DFT results

With r2SCAN, we obtain for PbZrO3 (space group R-3c, rhombohedral) an occupation n_6s per Pb atom of 1.9, a DOS-weighted average of E − E_VBM over occupied Pb 6s states of -5.80 eV, an occupation n_6p per Pb atom of 0.9, a DOS-weighted average of E − E_VBM over occupied Pb 6p states of -3.19 eV, an occupation n_4d per Zr atom of 1.8 and a DOS-weighted average of E − E_VBM over occupied Zr 4d states of -3.41 eV. Calculations on Ni5Zn2Sn (space group I4/mmm, tetragonal) with r2SCAN yield a resistivity–mean free path product along the worst axis of 12.7 ×10⁻¹⁶ Ω m². Calculations on Mg8Ni (space group I4/mmm, tetragonal) with r2SCAN yield a CIE L* of 92, an a* of 0.00, a b* of -1 and a CIELAB chroma C* of 1. Calculations on Hf3Ni2Rh (space group Cmmm, orthorhombic) with r2SCAN yield a bare Drude plasma energy of 4.38 eV, a smallest principal Drude plasma energy ħω_p of 3.22 eV, a lowest bulk plasmon energy of 14.62 eV, a −ε′/ε″ (633 nm) of 0.07, a solar energy absorption of an opaque layer of 42 % and a daylight transmittance of a 10 nm film of 35 %. With r2SCAN+U+rVV10, we obtain for ammineite (Cu(NH3)2Cl2) an E_form of -0.59 eV atom⁻¹. As measured, Cu(NH3)2Cl2 (phase not stated) has a formation enthalpy of -491 kJ/mol (single crystal). With r2SCAN+U, we obtain for Tl2Cu3(SeO3)6 (space group P-1, triclinic) a net magnetization of 0.00 μB/atom. Calculations on BiAsO4 (space group Pmn2_1, orthorhombic) with r2SCAN yield a size of the As NMR quadrupolar coupling C_Q of 40.6 MHz and a highest NQR transition frequency for As of 21.5 MHz. Calculations on Pd6CuGa5 (space group P2/m) with r2SCAN yield a NN Pd–Ga separation of 2.60 Å and a NN Pd–Cu separation of 2.68 Å.